| formula | case | method | shortest Zn-Cu bond length between adsorbate and surface [Å] | shortest C-Cu bond length between adsorbate and surface [Å] | largest Δd(Zn-C) on adsorption [Å] |
|---|---|---|---|---|---|
| DEZ adsorbed on the clean Cu(100) surface | adsorbed without dissociation, 0.99/nm² | r2SCAN+rVV10 | 2.44 | 2.46 | 0.087 |